Simulation summary

Task: estimate the HSE06 result for La2MgZnSe5 (space group Cmc21).
Answer: electronic permittivity 7.36, refractive index 2.71, birefringence 0.003, reflectance below the gap 0.213 and electronic polarisability 35.7 Å³ per formula unit

Q: What does HSE06 give for Sr6Co3ScO12 (space group P1, triclinic)?
A: The electronic permittivity is 4.32, the refractive index is 2.08, the birefringence is 0.253, the reflectance below the gap is 0.123 and the electronic polarisability is 35.4 Å³ per formula unit.

Q: What does r2SCAN and r2SCAN+rVV10 give for K7TaAs4 (space group Pmn21, orthorhombic)?
A: The electronic permittivity is 5.22, the ionic permittivity is 5.22, the refractive index is 2.29, the birefringence is 0.034, the reflectance below the gap is 0.153 and the electronic polarisability is 52.9 Å³ per formula unit.

Q: What does r2SCAN give for CsNbF6 (space group R-3, rhombohedral)?
A: The electronic permittivity is 2.19, the ionic permittivity is 3.69, the refractive index is 1.48, the birefringence is 0.021, the reflectance below the gap is 0.038 and the electronic polarisability is 9.85 Å³ per formula unit.

Q: What does HSE06 give for NaLaCoWO6 (space group P21, monoclinic)?
A: The electronic permittivity is 4.39, the refractive index is 2.10, the birefringence is 0.059, the reflectance below the gap is 0.125 and the electronic polarisability is 15.3 Å³ per formula unit.

Task: estimate the r2SCAN result for ScNbNi2Sn2 (space group R3m, rhombohedral).
Answer: electronic permittivity 20.9, ionic permittivity 5.78, refractive index 4.57, birefringence 0.157, reflectance below the gap 0.411 and electronic polarisability 22.7 Å³ per formula unit

Q: What does r2SCAN give for cubic double perovskite Ba2ScTaO6?
A: The electronic permittivity is 4.55, the ionic permittivity is 33.9, the refractive index is 2.13, the birefringence is 0.000, the reflectance below the gap is 0.131 and the electronic polarisability is 18.1 Å³ per formula unit.

Task: estimate the r2SCAN+U and HSE06 result for Ba2Co(PO4)2 (space group P21/c, monoclinic) (remark: has imaginary modes).
Answer: electronic permittivity 2.83, refractive index 1.68, birefringence 0.020, reflectance below the gap 0.065, electronic polarisability 17.3 Å³ per formula unit and highest polar longitudinal frequency 1167 cm-1

Task: estimate the r2SCAN result for Bi4MgO9 (space group P2/c, monoclinic).
Answer: electronic permittivity 5.72, ionic permittivity 16.4, refractive index 2.39, birefringence 0.178, reflectance below the gap 0.168 and electronic polarisability 29.1 Å³ per formula unit

Task: estimate the HSE06 result for Mn(BF4)F (space group C2/c, monoclinic).
Answer: electronic permittivity 1.90, refractive index 1.38, birefringence 0.035, reflectance below the gap 0.025 and electronic polarisability 5.05 Å³ per formula unit

Q: What does r2SCAN and r2SCAN+rVV10 give for Rb2CuCl3 (space group Pnma, orthorhombic)?
A: The electronic permittivity is 2.81, the ionic permittivity is 2.45, the refractive index is 1.68, the birefringence is 0.056, the reflectance below the gap is 0.064 and the electronic polarisability is 14.9 Å³ per formula unit.

Task: estimate the r2SCAN and PBEsol+U result for hocartite (Ag2FeSnS4).
Answer: electronic permittivity 8.89, ionic permittivity 2.07, refractive index 2.98, birefringence 0.001, reflectance below the gap 0.248 and electronic polarisability 31.6 Å³ per formula unit

Q: What does r2SCAN give for Ca4Si2O7F2 (space group P21/c)?
A: The electronic permittivity is 2.65, the ionic permittivity is 5.78, the refractive index is 1.63, the birefringence is 0.009, the reflectance below the gap is 0.057 and the electronic polarisability is 17.2 Å³ per formula unit.
Experiment gives it a refractive index of 1.595 (cuspidine, at 589 nm, single listed index).

Task: estimate the HSE06 result for KLa2NbO6 (space group C2/m, monoclinic).
Answer: electronic permittivity 3.67, refractive index 1.92, birefringence 0.034, reflectance below the gap 0.099 and electronic polarisability 17.8 Å³ per formula unit

Task: estimate the r2SCAN result for SrBAsO5 (space group P3121) (remark: has imaginary modes).
Answer: electronic permittivity 2.92, refractive index 1.71, birefringence 0.027, reflectance below the gap 0.068, electronic polarisability 9.29 Å³ per formula unit and highest polar longitudinal frequency 1161 cm-1

Task: estimate the r2SCAN and r2SCAN+rVV10 result for Ba2HfSe4 (space group I4/mmm, tetragonal).
Answer: electronic permittivity 7.15, ionic permittivity 27.7, refractive index 2.67, birefringence 0.171, reflectance below the gap 0.207 and electronic polarisability 34.6 Å³ per formula unit